## Sr₄GeTeI₂ [#10], +1.5% uniaxial strain along [100]
DFT-PBEsol results
softest optical mode frequency at q = 0 (negative if unstable): 32.69 1/cm